Computed values

Q: What does r2SCAN give for cubic TlNaSe (F-43m)?
A: The clamped-ion dielectric permittivity ε(∞) is 9.28, the minimum optical phonon frequency at q = 0 is 36 cm-1, the highest Γ-point phonon frequency including LO–TO splitting is 196 cm-1 and the mean wavenumber of the polar vibrational modes is 37 cm-1.

Task: estimate the r2SCAN result for tetragonal Rh₃Fe (I4/mmm).
Answer: formation energy from the elements -0.09 eV atom⁻¹